DFT results

Sr2Fe2O5 in Fmmm
functional: r2SCANh
site magnetic moment (max.): 3.86 Bohr magnetons
μ_0M: 0.00 T
magnetic energy difference ΔE = E_other − E_FM (lowest-energy other order): -193 meV per magnetic atom
experimental value: Sr2Fe2O5 (Pnma): ordered moment = 4.5 μB (for Fe, 77 K)

Hf3MnO32Sr24 in Pm-3m
functional: r²SCAN
remark: the magnetic order is undecided
site magnetic moment (max.): 2.68 Bohr magnetons
μ_0M: 0.03 T
magnetic energy difference ΔE = E_other − E_FM (lowest-energy other order): 0.0 meV per magnetic atom

ZrTiMo in I4mm
functional: r²SCAN
remark: the magnetic order is undecided
site magnetic moment (max.): 0.34 Bohr magnetons
μ_0M: 0.14 T
unsigned degree of spin polarisation at E_F: 14 %
magnetic energy difference ΔE = E_other − E_FM (lowest-energy other order): 4 meV per magnetic atom

Cu32Cd15CrO64 in C2
functional: r2SCAN+U
remark: the magnetic order is undecided
site magnetic moment (max.): 2.45 Bohr magnetons
μ_0M: 0.03 T
unsigned degree of spin polarisation at E_F: 16 %

In12O28TcV3 in Imm2
functional: r²SCAN
site magnetic moment (max.): 0.82 Bohr magnetons
μ_0M: 0.00 T
magnetic energy difference ΔE = E_other − E_FM (lowest-energy other order): -7 meV per magnetic atom

Ti4AgC3 in P63/mmc
functional: r²SCAN
remark: the magnetic order is undecided
site magnetic moment (max.): 0.05 Bohr magnetons
μ_0M: 0.03 T
unsigned degree of spin polarisation at E_F: 15 %
magnetic energy difference ΔE = E_other − E_FM (lowest-energy other order): 1 meV per magnetic atom

CoIr5 in Cmmm
functional: r²SCAN
site magnetic moment (max.): 2.03 Bohr magnetons
μ_0M: 0.00 T
unsigned degree of spin polarisation at E_F: 0.00 %
magnetic energy difference ΔE = E_other − E_FM (lowest-energy other order): -145 meV per magnetic atom

Ru3SiV2 in Cmmm
functional: r²SCAN
site magnetic moment (max.): 1.08 Bohr magnetons
μ_0M: 0.25 T
unsigned degree of spin polarisation at E_F: 59 %
magnetic energy difference ΔE = E_other − E_FM (lowest-energy other order): 11 meV per magnetic atom

MoO28Sc8Si7 in Cm
functional: r2SCAN0
remark: the magnetic order is undecided
site magnetic moment (max.): 0.94 Bohr magnetons
μ_0M: 0.05 T

CrMg8O32P8Sr3 in P-1
functional: PBE0
remark: the magnetic order is undecided
site magnetic moment (max.): 3.26 Bohr magnetons
μ_0M: 0.07 T

Fe3ScSi2 in Pmmn
functional: r²SCAN
site magnetic moment (max.): 2.77 Bohr magnetons
μ_0M: 0.75 T
unsigned degree of spin polarisation at E_F: 4 %

Pb8RhSn7Te16 in P1
functional: r2SCAN+rVV10
site magnetic moment (max.): 0.56 Bohr magnetons
μ_0M: 0.00 T
unsigned degree of spin polarisation at E_F: 0.00 %
magnetic energy difference ΔE = E_other − E_FM (lowest-energy other order): -10 meV per magnetic atom

C4NbTi5 in C2/m
functional: r²SCAN
remark: the magnetic order is undecided
site magnetic moment (max.): 0.09 Bohr magnetons
μ_0M: 0.06 T
unsigned degree of spin polarisation at E_F: 23 %
magnetic energy difference ΔE = E_other − E_FM (lowest-energy other order): 1 meV per magnetic atom

As7Bi8ReS24 in P1
functional: r2SCAN+rVV10
site magnetic moment (max.): 1.04 Bohr magnetons
μ_0M: 0.00 T
magnetic energy difference ΔE = E_other − E_FM (lowest-energy other order): -3 meV per magnetic atom

Ag32CrSc31 in Im-3m
functional: r²SCAN
site magnetic moment (max.): 4.00 Bohr magnetons
μ_0M: 0.03 T
unsigned degree of spin polarisation at E_F: 2 %
magnetic energy difference ΔE = E_other − E_FM (lowest-energy other order): 12 meV per magnetic atom

GeMnNi6 in P4/mmm
functional: r²SCAN
site magnetic moment (max.): 3.55 Bohr magnetons
μ_0M: 0.85 T
unsigned degree of spin polarisation at E_F: 32 %
magnetic energy difference ΔE = E_other − E_FM (lowest-energy other order): 35 meV per magnetic atom